Simulation summary

P at the Σ7 (321)[-111] symmetric tilt grain boundary in bcc Mo, one solute atom per 0.93 nm² by PBEsol (remark: the same calculation in r2SCAN missed its lab check) => E_seg,min (from a bulk Mo substitutional site, negative if bound) -1.55 eV